When Ge2SiN4 (Imma) is calculated with DFT-LDA (remark: doubtful), the harmonic average of the effective mass of holes over crystal directions is 0.912 m0.
We ran GGA-PBE on LuScTa2O8 (I-4) and found that its harmonic average of the effective mass of holes over crystal directions is 1.886 m0.
We ran GGA-PBEsol on MgCdZn8Se10 (P3m1) (under biaxial strain of -1.5% in the (10-10) plane) and found that its harmonic average of the effective mass of holes over crystal directions is 0.427 m0, its energy relative to the unstrained structure is 3.635 meV atom⁻¹ and its average in-plane normal stress (+ tensile, − compressive) is -1.606 GPa.
We ran r²SCAN on a two-dimensional structure of CdI2 (remark: doubtful) and found that its harmonic average of the effective mass of holes over crystal directions is 0.721 m0.